triclinic Ge3 S2 Se6 Zr1 (space group P1) was studied in PET-MAD-S 1.6 (machine-learned potential) (remark: doubtful: it includes the strain energy of another functional's geometry), where its mixing energy relative to Zr2SSe3 and Ge2SSe3 in the P-1 structure equals 59.52 meV atom⁻¹. Within MACE-MPA-0 (machine-learned potential), orthorhombic C2 Mn5 Pt1 (space group Immm) is found to have a volume of 10 Å³/atom. A two-dimensional (2D) nanosheet of Ge1 Pd1 Se4 was studied in HSE06, where its calculated widest band gap in the vicinity of the Fermi level equals 1.033 eV and its calculated gap between the highest occupied and lowest unoccupied levels equals 1.033 eV. Within HSE06, the (11-20) facet of trigonal F6 Ni2 Sr1 (space group P-31m) (10.4 Å thick layer) is found to have a magnetic moment per atom of 0.4 μB/atom. Within r2SCAN, the (010) facet of monoclinic Hf2 N4 Nb1 V1 (space group Cm) (4.7 Å thick layer) is found to have an E_surf of 2.8 J m-2. Within HSE06, the (0001) facet of rhombohedral Cr3 N2 (space group R-3c) (9.4 Å thick layer) is found to have an E_vac − E_F of 5.7 eV. The (10-10) surface of Sc2Ni3Zn (space group P63/mmc) (4.3 Å film) was studied in r2SCAN+rVV10, where its E_vac − E_F equals 3.6 eV. Within LDA, the (100) facet of tetragonal Ni1 P1 Rh1 (space group P4/nmm) (5.2 Å thick layer) is found to have an electron affinity (EA) of 5.2 eV. Within rMS-RPBEl, the (11-20) facet of rhombohedral Ba1 La1 Te2 (space group R-3m) (9.3 Å thick layer) is found to have an E_vac − E_F of 2.4 eV. Within r2SCAN, niobium substituting for tantalum in L10 TaIr (x_Nb = 12.5%) is found to have an electronic density of states near the Fermi level (within about 0.4 eV) of 0.613 states/eV per atom. A neutral native aluminum interstitial in trigonal Al1 As1 Ga5 N5 (space group P3m1) (supercell of 48 atoms) was studied in OFR2, where its calculated gap between the highest occupied and lowest unoccupied levels equals 0.000 eV. A neutral Br vacancy in La5Sb3Br (space group P63/mcm) (36-atom cell) was studied in r2SCAN, where its mean outward displacement of first-shell atoms from the defect site equals -0.103 Å and its max. displacement of host atoms equals 0.115 Å. The (100) facet of orthorhombic Au4 Ga1 Hf1 (space group Cmmm) (7.3 Å thick layer) was studied in HSE06 (remark: doubtful: it includes the strain energy of another functional's geometry), where its E_surf equals 1.1 J m-2. Within r2SCAN, lead substituting for silver in orthorhombic Ag1 Pt1 (space group Pmmn) (1/16 substitution) (remark: doubtful: it includes the strain energy of another functional's geometry) is found to have a substitution energy of 0.4 eV. The (010) facet of orthorhombic Ga1 In2 Mg3 (space group Cmmm) (6.8 Å thick layer) was studied in PBEsol, where its electronic density of states near the Fermi level (within about 0.2 eV) equals 0.577 states/eV per atom. Within HSE06, tetragonal ordered Sr0.5Ca0.5Mg3 (space group P4/mmm) is found to have an electronic density of states near the Fermi level (within about 0.4 eV) of 0.458 states/eV per atom. Within PBEsol, phosphorus substituting for oxygen in zircon lutetium vanadate (1/24 substitution) is found to have a substitution energy of 6.9 eV. Within PBEsol, Mg2RhAl3 (space group R-3m) is found to have a C33 of 225.1 GPa, a C44 of 69.22 GPa and a VRH Poisson's ratio of 0.239. tetragonal Al3 Cu2 Ni1 (space group P4/mmm) was studied in r2SCAN, where its electronic density of states near the Fermi level (within about 0.4 eV) equals 0.212 states/eV per atom. monoclinic S2 Se2 V5 (space group C2/m) was studied in HSE06, where its electronic density of states near the Fermi level (within about 0.4 eV) equals 0.445 states/eV per atom. The (11-20) facet of trigonal ordered Cd0.25Zn0.75Se0.5Te0.5 (space group P3m1) (6.3 Å thick layer) was studied in LDA (remark: doubtful: it includes the strain energy of another functional's geometry), where its E_surf equals 0.3 J m-2. Within PBEsol, the (111) facet of cubic Co3 Pd1 (space group Pm-3m) (6.2 Å thick layer) is found to have an electronic density of states near the Fermi level (within about 0.2 eV) of 1.139 states/eV per atom, a DOS spin polarization near E_F of -75.08 % and a largest single-site spin moment (m_max) of 1.761 μB. Within r2SCAN+SOC, a neutral magnesium-on-yttrium antisite in tetragonal Mg4 Pt2 Y1 (space group P42/mnm) (supercell of 28 atoms) is found to have an electronic density of states near the Fermi level (within about 0.4 eV) of 0.435 states/eV per atom. Within PBEsol, the (100) surface of La3RhSe2 (space group I4/mmm) (8.5 Å film) (remark: doubtful) is found to have an electronic density of states near the Fermi level (within about 0.2 eV) of 0.860 states/eV per atom. Within PBEsol, the (11-20) facet of hexagonal Ir1 Rh1 Si2 Zn4 (space group P-6m2) (8.1 Å thick layer) (remark: doubtful: the cells may differ in a second way, such as a distortion that only some of them made, so their differences needn't come from the stated change) is found to have an E_surf of 1.6 J m-2. Germanium substituting for phosphorus in orthorhombic As1 P1 Si1 Zn1 (space group I212121) (1/8 substitution) was studied in r2SCAN, where its calculated widest band gap in the vicinity of the Fermi level equals 1.077 eV and its calculated gap between the highest occupied and lowest unoccupied levels equals 0.000 eV. Within MS-B86bl, Cu3Au-type PdCu3 is found to have an electronic density of states near the Fermi level (within about 0.4 eV) of 0.420 states/eV per atom. Cadmium substituting for gallium (site 1 of 2) in monoclinic Cu11 Ga3 (space group Pm) (1/6 substitution) was studied in HSE06, where its substitution energy equals 0.7 eV. Within optB88-vdW, trigonal Cl2 Lu2 Sn1 (space group P-3m1) is found to have a lowest q = 0 optical phonon frequency ν_opt (minus sign if imaginary) of 66.30 cm^-1. Within HSE06, neutral carbon at an interstitial site in tetragonal Ba2 Mg1 Pd4 Sb3 (space group P-4m2) (supercell of 30 atoms) is found to have an electronic density of states near the Fermi level (within about 0.4 eV) of 0.293 states/eV per atom. Within PBEsol, LaZrSi (space group P4/nmm) is found to have an electronic density of states near the Fermi level (within about 0.4 eV) of 1.150 states/eV per atom. monoclinic Cd1 Na2 S3 Se1 Si1 (space group Cm) was studied in PET-OMAD-S (machine-learned potential), where its G_H equals 15.53 GPa, its Hill-averaged Young's modulus equals 40.29 GPa, its maximum phonon frequency at Γ (simulation cell) equals 489.3 cm^-1, its mixing energy relative to Na2CdSiSe4 and Na2CdSiS4 in the I-42m structure equals 3.241 meV atom⁻¹, its VRH Poisson's ratio equals 0.297 and its polycrystalline longitudinal elastic wave velocity v_l equals 3.885 km/s.